## cubic calcium fluoride, Si substitutional on F
DFT-HSE06 results
d_NN(Si–F) at q = +5: 1.67 Å
off-centre displacement of the Si atom at charge +5: 1.73 Å
d_NN(Si–F) at q = +3: 1.71 Å
off-centre displacement of the Si atom at charge +3: 2.09 Å
d_NN(Si–F) at q = +2: 1.76 Å
off-centre displacement of the Si atom at charge +2: 1.82 Å